Calculated properties

Experiment gives ZrO2 (phase not stated) a band gap of 5.8 eV (gate oxide). According to HSE06@PBE, zirconium(IV) oxide (Pca21, #29) has a calculated band gap of 5.83 eV.